| formula | symmetry | case | theory | remark | result | lab value |
|---|---|---|---|---|---|---|
| TaMoN2 | Pmm2 | neutral O interstitial, 32-atom cell, from the pure elements | LDA | doubtful: it includes the strain energy of another functional's geometry | formation energy 2.56 eV | - |
| FeB-type HfSi | - | - | rev-vdW-DF2 | doubtful: it includes the strain energy of another functional's geometry | formation energy -0.81 eV/atom | formation enthalpy -34 kcal/mol (298 K, listed as formation energy) |